DFT results

With DFT (r2SCAN), we obtain for tetragonal intermetallic HgPdAu6 (I4/mmm) an atomic volume of 17.5 Å³ per atom.
With hybrid DFT (HSE06), we obtain for hexagonal intermetallic CuZn2Al6 (P-62m) an atomic volume of 15.7 Å³ per atom.
With hybrid DFT (HSE06), we obtain for trigonal CsCdYF6 (cesium cadmium yttrium fluoride) (P312) an atomic volume of 22.3 Å³ per atom.
Calculations on Ga2AlN3 (I-4m2) (-1.6% uniaxial strain along [110]) with DFT-PBEsol yield an atomic volume of 11.0 Å³ per atom.
Calculations on tetragonal ordered CuS0.5Te0.5 (P-4m2) with SCAN yield an atomic volume of 20.2 Å³ per atom.
With hybrid DFT (HSE06), we obtain for cubic intermetallic MgHfPtZn (F-43m) (biaxially strained by -0.75% in the (001) plane) an atomic volume of 16.9 Å³ per atom.
With hybrid DFT (HSE06), we obtain for tetragonal Y2IrAgC (yttrium iridium silver carbide) (P4/mmm) an atomic volume of 19.3 Å³ per atom.
With PET-OMAD-S (machine-learned potential), we obtain for orthorhombic nickel trialuminide (Pmmm) an atomic volume of 13.8 Å³ per atom.